## InGaZnO₄ in the amorphous state, H atom (of a hydroxyl; nearest O at 1.013 and 1.51 Å; its O has Ga at 1.89 Å (which has 5 O), In at 2.09 Å (5 O)) at an O vacancy holding two H (charge +2; as one H on metal and a hydroxyl; the missing O was bonded to 2 In and 1 Zn; nearest metals In at 2.0 Å, In at 2.3 Å, Zn at 2.7 Å, Ga at 3.4 Å and Ga at 3.6 Å)
LAK on r2SCAN geometries results
remark: such values missed their lab check, which had only other elements; a learned potential made the glass; the structure isn't a minimum in HSE06
nuclear quadrupole coupling constant C_Q of ²H: 0.156 MHz
EFG tensor asymmetry: 0.07